First-principles data

Q: What does PBEsol give for Ca6CuPd2Au3 intermetallic (space group Cmmm, No. 65)?
A: The mean density of states in a window of roughly ±0.4 eV centred on E_F is 0.501 states/eV per atom, the largest normal-mode wavenumber at the simulation cell's Brillouin-zone center is 224.2 cm^-1 and the E_mix (ref. Ca2PdAu and Ca2CuAu, both P4/mmm) is -4.781 meV per atom.